First-principles data

According to r2SCAN+rVV10, BeWO4 (I-4) has a mean atomic volume of 18 Å³ per atom. At the DFT-r2SCAN level, arsenopyrite-type OsAsS shows a mean atomic volume of 16 Å³ per atom. At the r2SCAN+rVV10 level, ordered BeTe0.25Se0.75 (I-42m, No. 121) shows a mean atomic volume of 18 Å³ per atom. At the DFT-r2SCAN level, BaSc4Ru4 (I4/mmm, No. 139) shows a mean atomic volume of 20 Å³ per atom. According to DFT-r2SCAN, Pt5Hg2AlSi7 (R3m, No. 160) has a mean atomic volume of 17 Å³ per atom. At the r2SCAN+rVV10 level, CdZnSeS (Pna21, No. 33) shows a mean atomic volume of 24 Å³ per atom. According to HSEsol, Sc16PoTe8S15 (Cmm2) has a mean atomic volume of 25 Å³ per atom. At the DFT-r2SCAN level, SiPN3 (Cc, No. 9) shows a mean atomic volume of 11 Å³ per atom.